Simulation summary

- bare tungsten(110), (cyclopentadienyl)tris(dimethylamido)hafnium adsorbed on a full inhibitor layer of C6H6 (bound by C6H6 → C6H5* + ½ H2; 2.7 per nm²), in-plane cell area 1.48 nm²: r2SCAN+rVV10 interatomic distance of the closest molecule–inhibitor hydrogen–hydrogen pair 2.18 Å, Δz of the precursor's Hf from the undisturbed layer's top heavy atom, positive above it 3.9 Å, Bader net charge of the adsorbate -0.01 e